compound; symmetry; case; functional; remark; formation energy [eV]
Na3Bi; Fm-3m; neutral Na vacancy (next to 4 Bi and 4 Na), 32-atom cell, Bi-rich; PBEsol+D3(BJ); doubtful: it includes the strain energy of another functional's geometry; 0.45